Calculated properties

1. Ir1 La2 Pd3 Sb4 (space group P-4m2), Ir-193 Mossbauer data: r2SCAN meta-GGA nuclear quadrupole splitting of Ir -1.70 mm/s, Ir-site Vzz -11.0 ×10²¹ V/m², η of the EFG at Ir 0.00